| Crystal | Case | Method | Remark | Result |
|---|---|---|---|---|
| aqueous cleavage of the Si-B bond of SiH2(OH)-BH3⁻ (a cluster model of boron-doped silicon) by HF | explicit solvation by 3 extra waters, 1 molar etchant, direct channel, not via an adduct | ωB97M-V/C-PCM//B3LYP-D4 | this method missed its lab check | Gibbs energy barrier at 25 °C (largest rise from the reactants or any minimum reached first) 77.2 kJ/mol; log10 of the Eyring rate per bond in s⁻¹ (25 °C, 1 mol/L of etchant) -0.7 |
| Si–Sn bond cleavage in SiF3-SnH3 (a cluster model of SiGeSn) by HF in aqueous solution | 3 added explicit waters, c(etchant) = 1 mol/L, along the associative path | r2SCAN-D4/SMD//B3LYP-D4 | this method missed its lab check | Gibbs energy barrier at 25 °C (largest rise from the reactants or any minimum reached first) 43.5 kJ/mol; log10 of the Eyring rate per bond in s⁻¹ (25 °C, 1 mol/L of etchant) 5.2 |
| Si-Si scission by H2O(l) (Si model cluster: Si(SiH3)3-SiH3) | 3 additional explicit water molecules, pure water, direct pathway without an adduct, not the lowest path found | r2SCAN-D4/SMD//B3LYP-D4 | this method missed its lab check | Gibbs energy barrier at 25 °C (largest rise from the reactants or any minimum reached first) 151.8 kJ/mol |
| Al–O bond cleavage in Al(OH)2(H2O)-OAl(OH)2(H2O) (a cluster model of Al2O3) by NH3 in aqueous solution | 3 additional explicit water molecules, 1 M etchant, pathway in which the metal first binds the incoming group | ωB97M-V/C-PCM//B3LYP-D4 | this method missed its lab check; the metal has fewer neighbors than in many solids, so may react far more easily than its film; the metal may hold too few waters; ωB97M-V's barriers on metals are below measured ones; forms with a further bridge, which can be much lower, were left out | Gibbs energy barrier at 25 °C (largest rise from the reactants or any minimum reached first) 53.0 kJ/mol; log10 of the Eyring rate per bond in s⁻¹ (25 °C, 1 mol/L of etchant) 3.5 |
| aqueous cleavage of the Si-H bond of Si(BH3⁻)(SiH3)(OH)-H (a cluster model of silicon with boron) by HF | 3 further explicit waters, etchant at 1 mol/L, an alternative to the lowest path found, dissociative path | LC-ωPBE-D3(BJ)/SMD//B3LYP-D4 | this method missed its lab check; rough, as a constrained structure stands in for a saddle | Gibbs energy barrier at 25 °C (largest rise from the reactants or any minimum reached first) 121.1 kJ/mol |
| the aqueous cleavage of the In-N bond of In(OH)F(H2O)-NHIn(OH)2(H2O) (a cluster model of InN) by acid hydrolysis with H3O⁺ | 3 further explicit waters, etchant at 1 mol/L, hydrolysis | ωB97M-V/C-PCM//B3LYP-D4 | this method missed its lab check; the metal has fewer neighbors than in many solids, so may react far more easily than its film; the metal may hold too few waters; ωB97M-V's barriers on metals are below measured ones; forms with a further bridge, which can be much lower, were left out | Gibbs energy barrier at 25 °C (largest rise from the reactants or any minimum reached first) 81.0 kJ/mol; log10 of the Eyring rate per bond in s⁻¹ (25 °C, 1 mol/L of etchant) -1.4 |
| Al(OH)2(H2O)-SbH2 + H2O2 reaction in water (Al–Sb bond oxidation, cluster model of AlSb) | 3 addl. explicit H2O, 1 M etchant, alt. path (not lowest found), stepwise oxidation | ωB97M-V/C-PCM//B3LYP-D4 | this method missed its lab check; the metal has fewer neighbors than in many solids, so may react far more easily than its film; the metal may hold too few waters; ωB97M-V's barriers on metals are below measured ones | Gibbs energy barrier at 25 °C (largest rise from the reactants or any minimum reached first) 63.7 kJ/mol |
| the aqueous cleavage of the Si-N bond of SiF-NH at a corner of the cage Si4(NH)6, whose other corners bear H (a cluster model of silicon nitride) by water (helped by H3PO4) | 3 further explicit waters, etchant at 1 mol/L, associative path | ωB97M-V/C-PCM//B3LYP-D4 | this method missed its lab check; ωB97M-V's Si-N barriers are far below those from measured etch rates | Gibbs energy barrier at 25 °C (largest rise from the reactants or any minimum reached first) 33.7 kJ/mol; log10 of the Eyring rate per bond in s⁻¹ (25 °C, 1 mol/L of etchant) 6.9 |
| In–N bond cleavage in In(OH)2(H2O)-NH2 (a cluster model of InN) by H3PO4 in aqueous solution | 3 additional explicit water molecules, 1 M etchant, pathway in which the metal first binds the incoming group | r2SCAN-D4/SMD//B3LYP-D4 | this method missed its lab check; the metal has fewer neighbors than in many solids, so may react far more easily than its film; the metal may hold too few waters; ωB97M-V's barriers on metals are below measured ones | Gibbs energy barrier at 25 °C (largest rise from the reactants or any minimum reached first) 61.9 kJ/mol; log10 of the Eyring rate per bond in s⁻¹ (25 °C, 1 mol/L of etchant) 2.0 |
| the aqueous cleavage of the Ta-O bond of TaO(OH)2-OTaO(OH)2 (a cluster model of Ta2O5) by acid hydrolysis with H3O⁺ | no further explicit waters, etchant at 1 mol/L, hydrolysis | ωB97M-V/C-PCM//B3LYP-D4 | this method missed its lab check; the metal has fewer neighbors than in many solids, so may react far more easily than its film; the metal may hold too few waters; with so few waters the separated reactants lie too high, so the etchant seems too reactive; ωB97M-V's barriers on metals are below measured ones; forms with a further bridge, which can be much lower, were left out | Gibbs energy barrier at 25 °C (largest rise from the reactants or any minimum reached first) 108.5 kJ/mol; log10 of the Eyring rate per bond in s⁻¹ (25 °C, 1 mol/L of etchant) -6.2 |
| Si–N scission of a water-solvated silicon nitride cluster (Si(NHSiH3)2(OH)-NHSiH3) by H3PO4 in combination with the H3O⁺ cation | associative mechanism, not the lowest pathway located, 3 additional explicit waters, preformed etchant complex at 1 mol/L | ωB97M-V/SMD//B3LYP-D4 | this method missed its lab check; ωB97M-V's Si-N barriers are far below those from measured etch rates | Gibbs energy barrier at 25 °C (largest rise from the reactants or any minimum reached first) 40.1 kJ/mol |
| cleavage of the Si–N bond of the silicon nitride cluster model Si(OH)3-NHSiH3 by H2SO4 in aqueous solution | explicit solvation by 3 extra waters, 1 molar etchant in preassociated form, associative channel | ωB97M-V/SMD//B3LYP-D4 | this method missed its lab check; ωB97M-V's Si-N barriers are far below those from measured etch rates | Gibbs energy barrier at 25 °C (largest rise from the reactants or any minimum reached first) 29.0 kJ/mol; log10 of the Eyring rate per bond in s⁻¹ (25 °C, 1 mol/L of preassociated etchant) 7.7 |